First-principles data

tungsten dioxide (WO2) (P63/mmc)
functional: r2SCAN+rVV10
magnetic moment per atom: 0.00 Bohr magnetons per atom

PaAsTe (P4/nmm)
functional: r2SCAN+D4
magnetic moment per atom: 0.00 Bohr magnetons per atom

Pb2MnUO6 (R3)
functional: r2SCAN+U
magnetic moment per atom: 0.50 Bohr magnetons per atom

Hf5N4 (I4/m)
functional: DFT (r2SCAN)
magnetic moment per atom: 0.00 Bohr magnetons per atom

CuGeO3 (Pmma)
functional: hybrid DFT (HSE06)
remark: the magnetic order is undecided
magnetic moment per atom: 0.00 Bohr magnetons per atom

CsAgCdTeSe (Pnma)
functional: HSE06+D3
magnetic moment per atom: 0.00 Bohr magnetons per atom

LiSm3SiSe4S3 (P63)
functional: hybrid DFT (HSE06)
remark: 4f moments left out
magnetic moment per atom: 0.00 Bohr magnetons per atom

Re3Ni (Pm-3m)
functional: DFT (r2SCAN)
magnetic moment per atom: 0.00 Bohr magnetons per atom